Simulation summary

Q: What does DFT (r2SCAN) give for an O atom (bonded to 1 In and 2 Ga; 2.69 Å from the defect) at an O vacancy holding one H (charge +1; as H on metal; the missing O was bonded to 2 In and 2 Ga; nearest metals Ga at 1.8 Å, Ga at 2.1 Å, In at 2.5 Å, In at 2.6 Å and In at 3.6 Å) in amorphous multicomponent oxide with In, Ga and Zn cations in a mole ratio of 3:2:1 (remark: not checked against measurements; a learned potential made the glass; without the cell's charged background, about 0.2 eV higher per unit of positive charge; with the core hole its sign may differ)?
A: The initial-state O 1s binding-energy shift (relative to its element's mean in the defect-free film) is 0.37 eV and the initial-state O 1s binding-energy shift (relative to the same atom without the defect) is 0.11 eV.

Task: estimate the DFT (r2SCAN) result for an O atom (bonded to 4 Zn; 3.75 Å from the defect) at interstitial H (charge -1; as H on metal; nearest metals Zn at 1.8 Å, Zn at 1.8 Å, Zn at 2.6 Å, Zn at 2.8 Å and Zn at 2.8 Å) in amorphous Ga-Zn oxide (Ga:Zn = 1:5) (remark: not checked against measurements; a learned potential made the glass; usually not the lowest form at this charge; without the cell's charged background, about 0.2 eV higher per unit of positive charge; with the core hole its sign may differ).
Answer: initial-state O 1s binding-energy shift (relative to its element's mean in the defect-free film) -0.33 eV and initial-state O 1s binding-energy shift (relative to the same atom without the defect) -0.06 eV

Task: estimate the DFT (r2SCAN) result for an H atom (neighbours Zn at 1.56 Å (which has 3 O), Zn at 1.65 Å (3 O); nearest O at 2.25 and 2.71 Å) at an O vacancy holding one H (charge -1; as H on metal; the missing O was bonded to 2 In and 1 Zn; nearest metals In at 1.8 Å, In at 1.9 Å, Zn at 2.2 Å, Ga at 3.3 Å and Zn at 3.5 Å) in amorphous InGaZnO4 generated with a cooling rate of 3 K/ps (remark: such values missed their lab check, which had only other elements; a learned potential made the glass; it may ionize in a larger cell; metals trap two of the electrons, and in HSE06 such forms are almost never as stable as charge +1).
Answer: quadrupole coupling C_Q of ²H 0.071 MHz and field-gradient asymmetry η 0.62

Task: estimate the G0W0@ωB97X-D3(BJ)//ωB97X-D3(BJ) result for gaseous Ru(C6H6)(cod) (name: (benzene)(1,5-cyclooctadiene)ruthenium) (remark: not checked against measurements).
Answer: binding energy of occupied level 31 (counted from the highest, with levels of like energy grouped) 26.8 eV

Task: estimate the LAK on r2SCAN geometries result for In2O3 (Ia-3) with Zr on 1.56% of the In sites (4.8×10²⁰ cm⁻³) (periodic array of neutral dopants, site beside 6 O, at the undoped r2SCAN lattice, site symmetry 2, no spin-orbit coupling) (remark: not checked against measurements; another form is close in energy, and other methods may prefer it).
Answer: shift on doping of the lowest level into which the valence band edge splits -0.157 eV, spectral weight of the lowest level into which the valence band edge splits 12 %, shift on doping of the second-lowest level into which the valence band edge splits -0.010 eV and spectral weight of the second-lowest level into which the valence band edge splits 86 %

Task: estimate the hybrid DFT (HSE06) result for an O vacancy with added H and F near the interface of amorphous HfO2 on amorphous SiO2 (1.2 Å deep in a-HfO2, measured from interface 1) (remark: one site in one model; this method missed its lab check).
Answer: transition level above valence band of amorphous HfO2 (+2/0) 3.27 eV

Task: estimate the LAK ΔSCF on r2SCAN geometries result for amorphous In-Ga-Zn oxide (In:Ga:Zn = 1:2:1) (defect-free, quenched sample 7) (remark: such values missed their lab check; a learned potential made the glass).
Answer: change in the mean binding-energy difference O 1s less In 3d (relative to crystalline In2O3) 0.28 eV, change in the mean binding-energy difference O 1s less Ga 2p (relative to crystalline β-Ga2O3) -0.16 eV and change in the mean binding-energy difference O 1s less Zn 2p (relative to crystalline ZnO) -0.21 eV

Task: estimate the DFT (r2SCAN) result for an O atom (bonded to 2 In and 1 Ga; 3.53 Å from the defect) at interstitial H (charge -1; as H on metal; nearest metals Ga at 1.6 Å, Ga at 1.8 Å, Ga at 2.9 Å, Ga at 3.1 Å and In at 3.2 Å) in amorphous indium gallium oxide with an atomic In:Ga ratio of 1:2 (remark: such values missed their lab check; a learned potential made the glass; usually not the lowest form at this charge; includes a lasting rearrangement of the glass).
Answer: quadrupole coupling C_Q of ¹⁷O 4.80 MHz and field-gradient asymmetry η 0.52

Task: estimate the r2SCAN+rVV10 result for SiHCl3 on θ-TaN(0001) carrying a complete NH overlayer in the lattice sites of the next N layer (intact molecule, surface coverage 1.12 nm^-2) (remark: an idealized termination).
Answer: shortest nonbonded distance from adsorbate Cl to surface H 2.76 Å, largest change in Si-Cl bond length on adsorption 0.001 Å and largest change in Si-H bond length on adsorption 0.000 Å

Q: What does DFT (r2SCAN) give for calcium oxide [Fm-3m] (tensile loading in the [110] direction, uniaxial stress state)?
A: The transverse strain (perpendicular to the load and to [001], at 15% tensile strain) is -1.5 %.

Q: What does r2SCAN+rVV10 give for a single W adatom on Al(111) with Ag in a quarter of its top layer (remark: not checked against measurements; a lower site may have been missed; the adatom is metastable, as it's lower once it enters or rearranges the surface; functionals disagree on its spin; the added element's arrangement is assumed)?
A: The hopping diffusion barrier in the easiest direction is 0.413 eV and the barrier for exchange with a surface atom is 0.429 eV.

Task: estimate the HSE06-D3(BJ)//r2SCAN+rVV10 with a ωB97M-V cluster correction result for the etch step (*Ge)SiH3 + *Ge-H → *Ge + *Ge + SiH4(g) (SiH4 leaving, with a neighbour's H; once the site has reacted with 2 H2) on Si0.5Ge0.5(100)(2×1) with two H per dimer (one on each atom) (Si site with initial Si-H bond lengths of 1.48, 1.48 and 1.49 Å and Si-Ge of 2.39 Å, cleavage of the 2.39 Å bond, 1.22 nm² surface cell) (remark: r2SCAN+rVV10 missed its lab check on barriers; one random arrangement of the alloy).
Answer: activation barrier 1.60 eV

Q: What does r2SCAN ΔSCF on r2SCAN+rVV10 geometries give for a surface Si atom (bonded to 3 Si, and to W of the adsorbate; 0.2 Å below the adsorbate-free surface's top heavy atom; one of 2 alike) beside reacted WCl5 (split into Cl3W (on Si) and 2 × Cl (on Si)) on bare (100)-oriented silicon surface with asymmetric dimers in a primitive (2×2) pattern (adsorbed at an areal density of 0.85/nm²) (remark: its lab check passed, but had no case like this; other products may be lower)?
A: The core-level Si 2p3/2 binding energy (from the vacuum level of the adsorbate-free surface, calibrated to one measured line) is 104.24 eV, the core-level Si 2p3/2 binding-energy shift (relative to the substrate's own line) is -0.01 eV, the initial-state part of the Si 2p3/2 shift (relative to the substrate's own line) is 0.15 eV and the final-state (screening) part of the Si 2p3/2 shift (relative to the substrate's own line) is -0.16 eV.

Q: What does r2SCAN+rVV10 give for strontium-doped Hf0.5Zr0.5O2, monoclinic P21/c polymorph, 3.12% cation-site substitution, 1.56% of O sites vacant as compensation (+1% biaxial strain relative to the polar phase's (111) plane, lowest-energy orientation for this phase, one Zr16Hf15SrO63 SQS cell) (remark: not checked against measurements)?
A: The energy relative to the polar Pca21 film is 29.8 meV per formula unit.

Q: What does harmonic transition-state theory on RPBE//rev-vdW-DF2 give for the surface step Mo(PF3)3* → Mo(PF3)2* + PF3* on molybdenum/silicon-terminated tetragonal MoSi2(110) (remark: a ligand is bound by another atom than usual; no saddle, and the path may rise further)?
A: The log10 of the forward rate constant in s⁻¹ (200 °C) is 12.4, the log10 of the forward rate constant in s⁻¹ (300 °C) is 12.5, the log10 of the forward rate constant in s⁻¹ (400 °C) is 12.5 and the log10 of the backward rate constant in s⁻¹ (300 °C, per site at unit coverages) is 11.6.

Q: What does r2SCAN+rVV10 give for one Br atom on free-standing graphene with a divacancy whose 4 rim atoms are replaced by N and O in turn (landing-site geometry) (remark: within the noise)?
A: The harmonic wavenumber of the guest with the sheet held still (2nd highest mode) is 63 cm-1 and the harmonic wavenumber of the guest with the sheet held still (3rd highest mode) is 62 cm-1.